Computed values

alpha-alumina, Hf–Mg defect pair (Hf_Al–Mg_Al), charge -1, spin 1/2, about C3 symmetry, nucleus: Al with 6 O at 1.82 to 2.00 Å, 2.9 Å from the atom with the most spin, mean of 3 alike by HSE06 (remark: the isotropic part lacks core polarization) → a_iso(²⁷Al) 13.2 MHz, ²⁷Al anisotropic hyperfine constant b (A∥ = a + 2b) 0.49 MHz
sinoite (disilicon dinitride oxide), Al–Al defect pair (Al_Si–Al_Si), charge 0, spin 1, about C1 symmetry, nucleus: Al with 1 O at 1.68 Å and 3 N at 1.79 to 1.89 Å, part of the defect, 1.86 Å from the atom with the most spin by HSE06 (remark: the isotropic part lacks core polarization) → a_iso(²⁷Al) -24.4 MHz, ²⁷Al anisotropic hyperfine constant b (A∥ = a + 2b) -0.42 MHz
2H-aluminum nitride, Co substituting for Al, charge 0, spin 2, about Cs symmetry, nucleus: Al with 4 N at 1.88 to 1.90 Å, 3.12 Å from the atom with the most spin, mean of 2 alike by PBEsol on HSE06 geometries (remark: not a gapped ground state in this method; the isotropic part lacks core polarization) → a_iso(²⁷Al) 2.89 MHz, ²⁷Al anisotropic hyperfine constant b (A∥ = a + 2b) 0.74 MHz